Simulation summary

Within the study of doping limits (r2SCAN, against HSE06's band edges), alpha-Bi2O3 (P21/c) is found to have a Fermi-level limit for hole doping, measured upward from the top of the valence band of 0.89 eV and an upper limit of the Fermi level under n-type doping, measured down from the CBM of 0.76 eV.
Within the study of doping limits (r2SCAN+rVV10, against HSE06's band edges), GeAs (P6<sub>3</sub>/mmc, No. 194) is found to have a Fermi-level limit for hole doping, measured upward from the top of the valence band of -1.00 eV and an upper limit of the Fermi level under n-type doping, measured down from the CBM of -0.47 eV.
Within the study of doping limits (r2SCAN, against HSE06's band edges), zinc-blende GaN (F-43m, No. 216) is found to have a Fermi-level limit for hole doping, measured upward from the top of the valence band of 0.10 eV and an upper limit of the Fermi level under n-type doping, measured down from the CBM of -1.52 eV.
ZrSi<sub>2</sub>O<sub>6</sub> (P-31m, No. 162) was studied in the study of doping limits (r2SCAN, against HSE06's band edges), where its Fermi-level limit for hole doping, measured upward from the top of the valence band equals 1.19 eV and its upper limit of the Fermi level under n-type doping, measured down from the CBM equals 0.22 eV.
pyrochlore Dy<sub>2</sub>Ti<sub>2</sub>O<sub>7</sub> was studied in the study of doping limits (r2SCAN, against HSE06's band edges), where its Fermi-level limit for hole doping, measured upward from the top of the valence band equals 1.56 eV and its upper limit of the Fermi level under n-type doping, measured down from the CBM equals 0.61 eV.
Within the study of doping limits (r2SCAN, against HSE06's band edges), Zn<sub>7</sub>Si<sub>3</sub>O<sub>12</sub>Te (P-43n, No. 218) is found to have a Fermi-level limit for hole doping, measured upward from the top of the valence band of 1.19 eV and an upper limit of the Fermi level under n-type doping, measured down from the CBM of -0.24 eV.
Within the study of doping limits (r2SCAN, against HSE06's band edges), Ca<sub>3</sub>CdO<sub>4</sub> (Pm-3m, No. 221) is found to have a Fermi-level limit for hole doping, measured upward from the top of the valence band of -0.22 eV and an upper limit of the Fermi level under n-type doping, measured down from the CBM of -0.24 eV.
Within the study of doping limits (r2SCAN, against HSE06's band edges), ordered Sn<sub>0.75</sub>Ge<sub>0.25</sub>O<sub>2</sub> (C2/c, No. 15) is found to have a Fermi-level limit for hole doping, measured upward from the top of the valence band of 1.23 eV and an upper limit of the Fermi level under n-type doping, measured down from the CBM of -2.07 eV.
Within the study of doping limits (r2SCAN, against HSE06's band edges), TiSi<sub>5</sub>N<sub>8</sub> (Pm, No. 6) is found to have a Fermi-level limit for hole doping, measured upward from the top of the valence band of -0.09 eV and an upper limit of the Fermi level under n-type doping, measured down from the CBM of -0.39 eV.
Within the study of doping limits (r2SCAN+rVV10, against HSE06's band edges), ScGeS<sub>3</sub> (R-3, No. 148) is found to have a Fermi-level limit for hole doping, measured upward from the top of the valence band of 0.74 eV.
Within the study of doping limits (r2SCAN, against HSE06's band edges), ZrSn<sub>2</sub>O<sub>6</sub> (Cmmm, No. 65) is found to have a Fermi-level limit for hole doping, measured upward from the top of the valence band of 0.84 eV and an upper limit of the Fermi level under n-type doping, measured down from the CBM of -1.16 eV.
Within the study of doping limits (r2SCAN, against HSE06's band edges), LiAgCd2Ga2S6 (Pc) is found to have a Fermi-level limit for hole doping, measured upward from the top of the valence band of 0.89 eV, an upper limit of the Fermi level under n-type doping, measured down from the CBM of 0.66 eV and a minimum of the electron and hole doping limits of 0.66 eV.
Within the study of doping limits (r2SCAN, against HSE06's band edges), CsErS<sub>2</sub> (R-3m, No. 166) is found to have a Fermi-level limit for hole doping, measured upward from the top of the valence band of -0.12 eV and an upper limit of the Fermi level under n-type doping, measured down from the CBM of -0.58 eV.
Cs<sub>11</sub>KMg<sub>2</sub>Ge<sub>16</sub> (P2<sub>1</sub>, No. 4) was studied in the study of doping limits (r2SCAN, against HSE06's band edges), where its Fermi-level limit for hole doping, measured upward from the top of the valence band equals 0.92 eV, its upper limit of the Fermi level under n-type doping, measured down from the CBM equals 0.43 eV and its minimum of the electron and hole doping limits equals 0.43 eV.
2H-SnS2 (P-3m1) was studied in the study of doping limits (r2SCAN+rVV10, against HSE06's band edges), where its Fermi-level limit for hole doping, measured upward from the top of the valence band equals 0.57 eV and its upper limit of the Fermi level under n-type doping, measured down from the CBM equals -0.64 eV.
BaV8O21 (P-1) was studied in the study of doping limits (r2SCAN, against HSE06's band edges), where its Fermi-level limit for hole doping, measured upward from the top of the valence band equals 2.18 eV.